DFT results

1. free-standing (010) slab of monoclinic (P21/c) HfO2 with 6 cation layers, NH substituted for O on both faces, 2 per face per 26 Å² cell: r2SCAN+rVV10 (remark: not checked against measurements; sensitive to the arrangement of H) magnitude of the vacuum-level offset between the two faces 0.00 eV, shift in bulk-based ionization potential from the bare-slab value (averaged over both surfaces) -2.48 eV
2. antipolar o-ZrO2 (100) film (Pbca, freestanding, 6 cation layers thick), indices for (a, b, c) = (10.1, 5.3, 5.1) Å, 3 H2O(ads) per 27 Å² on each side: PBEsol on r2SCAN+rVV10 geometries (remark: not checked against measurements; some molecules are loosely bound and turn easily; sensitive to the arrangement of H) magnitude of the vacuum-level offset between the two faces 0.01 eV
3. free-standing (011) slab of monoclinic (P21/c) Hf0.5Zr0.5O2 with 8 cation layers, alternating Hf/Zr layers, coverage of 3 H2O per 38 Å² surface cell on each side: LDA on r2SCAN+rVV10 geometries (remark: not checked against measurements; sensitive to the arrangement of H) magnitude of the vacuum-level offset between the two faces 0.05 eV